DFT results

## SnSr₂O₄ in #14
GGA-PBEsol results
mean electron mass: 0.38 electron masses

## C10H2I2O2S2 in P21/c, at 4.5 GPa
MS-PBEl results
remark: doubtful
mean electron mass: 2.61 electron masses